| crystal | space group | case | method | result |
|---|---|---|---|---|
| NbInO3 | R3m, #160 | - | a fit to the RPA's screening (on r²SCAN's bands) | inverse screening radius 1.36 Å⁻¹ |
| VCu2KTe4 | Ama2, #40 | temperature: 600, bands: hse06, carriers: holes, doping: 19 | phonons at Γ and the response to a field (r²SCAN+rVV10) | ε_s (AMSET input) 15.4; effective polar optical phonon energy ħω_po 9 meV |
| ordered Sn0.75Ge0.25O | R3, #146 | (2-1-13) surface plane | r²SCAN+rVV10 | surface energy 0.56 J/m^2 |
| BaAs2O6 | P-31m, #162 | - | r2SCAN | volumetric mass density 5.22 g/cc; energy relative to the most stable decomposition products -48 meV atom⁻¹; cohesive energy 4.67 eV per atom |
| Pt2GeO6 | Pnnm, #58 | - | QSGW | minimum vertical gap E_g,dir in qsGW 3.07 eV |
| RhNbGe | F-43m, #216 | temperature: 300, grain: 20 | Boltzmann equation in r²SCAN+rVV10 | r2SCAN BTE lattice thermal conductivity at room temperature, averaged over x, y and z 36.41 W/m·K; lattice contribution to the thermal conductivity along the least conducting axis at room temperature, calculated by solving the BTE with the r²SCAN functional 36.41 W/m·K; κ_ph anisotropy ratio (max/min, 300 K, r2SCAN-BTE) 1.00; average phonon linewidth-to-frequency ratio at room temperature from the Boltzmann transport equation with r2SCAN 0.24 %; off-diagonal fraction κ_OD/κ_L at room temperature (BTE, r2SCAN) 0.42 %; average lattice thermal conductivity at room temperature for a grain size of 20 nm (r2SCAN+rVV10) 9.23 W/m·K |
| TaScO4 | P21/c, #14 | - | r2SCAN | r2SCAN high-frequency relative permittivity 4.85 |
| Ba3BiC3H3TeIF6 | P3, #143 | spin polarization neglected | rev-vdW-DF2 | formation enthalpy -2.09 eV per atom |